Q: What does PBE+D3(BJ) give for Sn$_{5}$MgO$_{6}$ [Pm, no. 6]?
A: The average electron effective mass is 0.39 mₑ.

Q: What does PBE+D3(BJ) give for a two-dimensional crystal of ordered W$_{0.25}$Mo$_{0.75}$S$_{2}$ [Cm, no. 8] (1 layer thick)?
A: The average electron effective mass is 0.47 mₑ.

Q: What does rev-vdW-DF2 give for a sheet of WSSe [P-3m1] (3 layers)?
A: The average electron effective mass is 0.58 mₑ.

Task: estimate the PBEsol result for La$_{4}$S$_{3}$OTe$_{2}$ [C222, no. 21] (remark: doubtful).
Answer: average electron effective mass 0.47 mₑ

Q: What does PBE+D3(BJ) give for ZrCl4 [P2/c] (remark: doubtful)?
A: The average electron effective mass is 3.17 mₑ.

Q: What does PBE+D3(BJ) give for SrCa2F6 [I4/mmm]?
A: The average electron effective mass is 0.58 mₑ.

Task: estimate the PBE result for Cs2AgCuO2 [C2/m] (remark: doubtful).
Answer: average electron effective mass 1.73 mₑ

Q: What does r²SCAN give for AlSc$_{2}$YN$_{4}$ [Pmmm, no. 47]?
A: The average electron effective mass is 0.28 mₑ.

Q: What does PBE+D3(BJ) give for a two-dimensional crystal of GaB$_{3}$N$_{3}$As [Cm, no. 8] (1 layer thick)?
A: The average electron effective mass is 0.63 mₑ.

Task: estimate the PBE result for LuLaO$_{3}$ [P3m1, no. 156] (remark: doubtful).
Answer: average electron effective mass 1.30 mₑ

Q: What does PBE+D3(BJ) give for CdZnGeSiO$_{6}$ [R3, no. 146]?
A: The average electron effective mass is 0.24 mₑ.

Q: What does AM05 give for ZrGe$_{2}$Si$_{3}$N$_{8}$ [C2/m, no. 12]?
A: The average electron effective mass is 0.35 mₑ.

Q: What does LDA give for BiSnSbTe$_{4}$ [R$\bar{3}$m, no. 166]?
A: The average electron effective mass is 0.12 mₑ.

Q: What does PBEsol give for a two-dimensional crystal of Hf$_{3}$S$_{5}$Se [R3, no. 146] (3 monolayers)?
A: The average electron effective mass is 0.43 mₑ.

Q: What does PBE give for Ag$_{3}$LiBr$_{4}$ [C2/m, no. 12]?
A: The average electron effective mass is 0.23 mₑ.

Task: estimate the PBE result for ordered Mg$_{0.25}$Zn$_{0.75}$Te [P$\bar{4}$3m, no. 215].
Answer: average electron effective mass 0.10 mₑ

Task: estimate the r²SCAN result for Al3Ga2P3As2 [Cm] (remark: doubtful).
Answer: average electron effective mass 0.36 mₑ

Task: estimate the LDA result for a two-dimensional crystal of Si$_{3}$H [P$\bar{3}$m1, no. 164] (1 layer thick).
Answer: average electron effective mass 0.21 mₑ

Task: estimate the PBEsol result for InAgRb$_{2}$BrCl$_{5}$ [I4mm, no. 107].
Answer: average electron effective mass 0.24 mₑ

Q: What does PBE give for Al4AsP3O16 [I-4]?
A: The average electron effective mass is 0.78 mₑ.

Q: What does LDA give for Li4BrCl3 [Pm-3m] (remark: doubtful)?
A: The average electron effective mass is 0.41 mₑ.

Q: What does r2SCAN+D3(BJ) give for BiRb$_{2}$K [F$\bar{4}$3m, no. 216]?
A: The average electron effective mass is 0.11 mₑ.

Q: What does PBE give for NbTaAl$_{2}$O$_{8}$ [P2, no. 3]?
A: The average electron effective mass is 1.88 mₑ.

Q: What does PBE give for Pb$_{4}$SO$_{3}$ [Pm, no. 6]?
A: The average electron effective mass is 0.62 mₑ.